TiTaMnNi [F-43m, No. 216], same cell size and shape as TiTaMnIr
functional: PBEsol
net moment: 0.00 μB/atom

Cu2ZnSiSSe3 [Cm, No. 8], under biaxial strain of +1.6% in the (001) plane
functional: LDA
volume: 19.7 Å³/atom

ordered Cs0.5K0.5NaS [P4mm, No. 99]
functional: r2SCAN
volume: 28.3 Å³/atom

MgCd5Te6 [C222, No. 21], [010], [001] shear strain component = +1.5%
functional: r2SCAN
remark: without LO-TO splitting
top optical phonon: 248 cm-1

CaB2TiO6 [R-3c]
functional: PBEsol
static permittivity: 15.0

SnPb3CGe3 [P3m1, No. 156]
functional: r2SCAN
density: 7.312 g/cm³
mean distance to the nearest neighbour: 2.562 Å
lattice constant a: 4.239 Å
lattice constant c: 14.16 Å
mean distance from the Pb site to its first shell of neighbours: 2.640 Å

CaMg2P2O8 [R-3, No. 148]
functional: SevenNet-0 (machine-learned potential)
shear modulus (Hill average): 38.44 GPa
Young's modulus (Hill average): 96.58 GPa
elastic constant C11: 178.6 GPa
elastic constant C12: 77.39 GPa
elastic constant C13: 32.82 GPa
elastic constant C33: 59.96 GPa

MnP-type nickel monosilicide [Pnma, No. 62], (001) in-plane biaxial strain of +4.5%, no out-of-plane cell relaxation
functional: r2SCAN
density of states within about 0.2 eV of the Fermi level: 0.258 states/eV per atom
energy relative to the unstrained cell: 58.26 meV/atom
mean in-plane stress, positive in tension: 15.60 GPa

CaAlPO [P63mc, No. 186]
functional: SOGGA11
hole mass (harmonic mean over directions): 0.398 m_e

Po3TeCl4 [Cm]
functional: LDA
remark: doubtful: it relaxed to a cell whose proportions differ from the given one's by over 8%
theoretical band gap: 0.15 eV

InBN2 [I-42d]
functional: HSE06
theoretical smallest direct gap: 3.055 eV

La2PdZnAs2O2 [P-4m2], -0.8% uniaxial strain along [100]
functional: HSEsol+SOC
density of states within about 0.2 eV of the Fermi level: 0.320 states/eV per atom
energy relative to the unstrained cell: 0.406 meV/atom
uniaxial stress, positive in tension: -0.940 GPa